compound & symmetry & case & theory & remark & result & lab value \\
\hline
Al2 Ga1 Sb3 & Imm2 & - & PET-OMAD-S (machine-learned potential) & - & energy relative to the Cm ordering 0.345 meV/atom & - \\
ordered Rb0.6Na0.4Br & I4/mmm & +3% biaxial strain in the (001) plane & HSE06 & - & calculated VBM–CBM gap 4.87 eV & - \\
ordered Al0.75In0.25 & Pm-3m & +1.5% biaxial strain in the (111) plane & LDA & without LO-TO splitting & ω_max(Γ) 249 cm⁻¹ & - \\
Al1 In2 Sb3 & I-4m2 & +0.5% biaxial strain in the (001) plane & r²SCAN & - & strain-induced change in total energy 0.373 meV/atom; half-trace of the in-plane stress tensor (compression negative) 0.355 GPa & - \\
wurtzite ZnTe & P63mc & - & PBEsol & - & Voigt–Reuss–Hill shear modulus 23.68 GPa; polycrystalline Young's modulus (Hill) 61.37 GPa; elastic stiffness c11 84.33 GPa; elastic stiffness c12 37.41 GPa; elastic stiffness c13 27.12 GPa & ZnTe (F-43m): shear modulus = 23.5 GPa, Young's modulus = 61.1 GPa \\
Li1 Mn1 O5 V1 & Pmn2_1 & - & PBE+U & - & average volume per atom 12.2 Å^3/atom & - \\
R-phase bismuth ferrite & - & - & HSE03 & not the ground state & net magnetization 1.00 Bohr magnetons per atom & BiFeO3 (perovskite): saturation moment per atom = 0.01 μB (in a saturating field, 5 K, weak ferromagnetism of canted antiferromagnet, epitaxial film, SQUID magnetometry) \\
molybdenum borocarbide & I-4m2 & +2% biaxial strain in the (001) plane & TPSS & - & D(E) averaged from about 0.2 eV below to about 0.2 eV above EF 0.471 states/eV per atom & - \\